* monoclinic MnGeO₃: r²SCAN+U mean phonon frequency (Mn) 186 cm-1, mean phonon frequency (Ge) 293 cm-1, mean phonon frequency (O) 457 cm-1
* ScP₃O₉ in #9: r2SCAN mean phonon frequency (Sc) 288 cm-1, mean phonon frequency (P) 648 cm-1, mean phonon frequency (O) 527 cm-1